With r²SCAN+rVV10, we obtain for the band of the bend of NH bonded to two Si (mixed with the wag of NH2 bonded to Si; torsion of NH2 bonded to Si; the lower in wavenumber of 2 such; one mode per cell) at the reacting site after the step Mo(CO)6 → Mo(CO)5* + CO on β-Si3N4(0001) covered with NH2 (6.0 nm⁻²) and NH (6.0 nm⁻²) (slab model with a cell area of 1.5 nm²) (remark: such values missed their lab check in r2SCAN+rVV10; the product may have lower forms; less sure, as it couples to atoms that were held) a vibrational frequency in the harmonic approximation of 722 cm^-1. Calculations on the band of the C-C stretch of CH bonded to two C and Ru (mixed with the bend of CH bonded to two C and Ru; the higher in wavenumber of 2 such; 2 modes per cell) at the reacting site after the step O-H* + RuCp2 → O-Ru(C5H5)* + CpH on hydroxylated monoclinic HfO2(-111), with 2.3 terminal OH and 2.3 bridging OH per nm² (1.3 nm² cell) with r²SCAN+rVV10 (remark: such values missed their lab check in r2SCAN+rVV10; the product may have lower forms) yield a harmonic vibrational frequency (intensity-weighted average) of 1373 cm^-1. Calculations on the band of the O-H stretch of weakly hydrogen-bonded OH bonded to Hf and Si (one mode per cell) at the reacting site after the step Hf-O-H* + AlMe3 → Hf-O-AlMe2* + CH4 (earlier: HfCl4 binds at O-H and loses Cl as HCl, then H2O replaces the grafted group's Cl with OH, releasing HCl (three times)) on hydroxylated (101) face of α-cristobalite SiO2 with 4.9 OH nm⁻² present as single silanols (slab model with a cell area of 1.6 nm²) with PBEsol (remark: such values missed their lab check in r2SCAN+rVV10; the product may have lower forms) yield a vibrational frequency in the harmonic approximation of 2950 cm^-1. With PBEsol, we obtain for the band of the bend of OH bonded to Al and Hf (the higher in wavenumber of 2 such; one mode per cell) at the reacting site after the step O-H* + HfCl4 → O-HfCl3* + HCl on hydroxylated α-Al2O3(1-102) (4.1 terminal OH/nm², 4.1 bridging OH/nm²) (slab model with a cell area of 1.2 nm²) (remark: such values missed their lab check in r2SCAN+rVV10; the product may have lower forms) a vibrational frequency in the harmonic approximation of 935 cm^-1. With rev-vdW-DF2, we obtain for the band of the rock of CH3 bonded to C (mixed with the wag of CH2 bonded to C and three Mo; C-C stretch of CH3 bonded to C; the higher in wavenumber of 2 such; one mode per cell) at the reacting site before the step Et* + H* → C2H6 (earlier: C2H6 dissociates at a bond to H) on uncovered (110) face of molybdenum (slab model with a cell area of 1.1 nm²) (remark: such values missed their lab check in r2SCAN+rVV10) a vibrational frequency in the harmonic approximation of 1017 cm^-1. With PBEsol, we obtain for the band of the symmetric Si-H stretch of SiH2 bonded to two Si (one mode per cell) at the reacting site after the step Si2H6(g) → Si2H5* + H* (at two neighbouring top atoms (bare Si and bare Si)) on otherwise H-covered Si(111) (1.2 nm² cell) (remark: the product may have lower forms) a vibrational frequency in the harmonic approximation of 2108 cm^-1. Calculations on the band of the umbrella of CH3 bonded to N (mixed with the antisymmetric deformation of CH3 bonded to N; one mode per cell) at the reacting site after the step SiMe3(NMe2) → SiMe3* + NMe2* on Ru(0001) with hcp-site O at one-quarter-monolayer coverage in a (2×2) arrangement (slab model with a cell area of 1.0 nm²) with PBEsol (remark: such values missed their lab check in r2SCAN+rVV10; the product may have lower forms) yield a vibrational frequency in the harmonic approximation of 1354 cm^-1. Calculations on Al on Ga's site in wurtzite GaN (P63mc) (charge 0, C3v symmetry, local vibrational mode: the 2nd highest of 2, in a phonon gap) with HSE06 at r²SCAN's lattice (remark: its lab check passed, but had no case like this) yield a vibrational frequency in the harmonic approximation of 389 cm^-1. With PBEsol, we obtain for the band of the bend of OH bonded to Ga and In (mixed with the bend of OH bonded to two Zn; the 3rd highest in wavenumber of 4 such; one mode per cell) at the reacting site before the step O-H* + MoO2Cl2 → O-MoO2Cl* + HCl on InGaZnO4 (amorphous, surface OH: 6.9 nm⁻²) (slab model with a cell area of 1.2 nm²) (remark: such values missed their lab check in r2SCAN+rVV10; one small patch, and a learned potential made the glass) a vibrational frequency in the harmonic approximation of 837 cm^-1. Calculations on an aluminum dopant on a silicon site neighboring a boron dopant on a silicon site (AlSi–BSi) in zinc-blende SiC (3C polytype, charge -1, Cs symmetry, local vibrational mode: the 2nd highest of 2, mainly a stretch of C-B, in a phonon gap) with HSE06 at r²SCAN's lattice (remark: its lab check passed, but had no case like this) yield a vibrational frequency in the harmonic approximation of 715 cm^-1. Calculations on the band of the bend of OH bonded to three La (mixed with the bend of OH bonded to Hf and La; the 2nd highest in wavenumber of 4 such; one mode per cell) at the reacting site after the step O-H* + O-HfCl3* → (O)2HfCl2* + HCl (earlier: HfCl4 binds at O-H and loses Cl as HCl) on hydroxylated (0001) surface of hexagonal La2O3 with 10.0 OH groups per square nanometer (slab model with a cell area of 1.2 nm²) with r²SCAN+rVV10 (remark: such values missed their lab check in r2SCAN+rVV10; one of several forms of this termination; the product may have lower forms) yield a vibrational frequency in the harmonic approximation of 736 cm^-1 and a harmonic frequency of the deuterated isotopologue (D replacing H) of 547 cm^-1. Calculations on O on F's site next to interstitial F in CaF2 (Fm-3m) (charge -1, C3v symmetry, local vibrational mode: the 2nd highest of 3, 2-fold degenerate) with r²SCAN (remark: may lie within the host's longitudinal optical band) yield a vibrational frequency in the harmonic approximation of 452 cm^-1 and a wavenumber ν̃ in the harmonic approximation from the smaller displacement set of the XC functional comparison of 459 cm^-1.